Simulation summary

crystal & functional & result \\
\hline
CHCHC(O)CHCCHC(ads) on Ni(111) & rev-vdW-DF2 & closest C(ads)–Ni(surf) contact 1.82 angstrom; closest O(ads)–Ni(surf) contact 1.98 angstrom; length of the longest C-C bond within the adsorbed species 1.47 angstrom; length of the C–O bond in the adsorbed state 1.30 angstrom \\
CH$_{3}$CNCH$_{3}$(ads) on NiAl(110) with Al/Ni termination & rev-vdW-DF2 & closest C(ads)–Ni(surf) contact 1.95 angstrom; closest C(ads)–Al(surf) contact 2.48 angstrom; closest N(ads)–Al(surf) contact 1.94 angstrom; closest N(ads)–Ni(surf) contact 2.11 angstrom; intramolecular C–C bond length of the adsorbed species 1.51 angstrom; max. C-N bond length (adsorbate) 1.47 angstrom \\